When LiPaO₃ [R3c] is calculated with DFT (r2SCAN), the magnetic moment is 0.0 μB/atom.
We ran hybrid DFT (HSE06) on Sr₂IrTaO₆ [I4/m] and found that its computed least direct gap is 3.01 eV.